Simulation summary

Task: estimate the rev-vdW-DF2 result for the band of the rock of CH3 bonded to N (mixed with the antisymmetric deformation of CH3 bonded to N; the highest in wavenumber of 3 such; one mode per cell) at the reacting site after the step SiMe3(NMe2) → SiMe3* + NMe2* on bare Si(100), with buckled dimers (p(2×2)) (1.2 nm² cell) (remark: the product may have lower forms).
Answer: harmonic vibrational wavenumber ν̃ 1253 cm⁻¹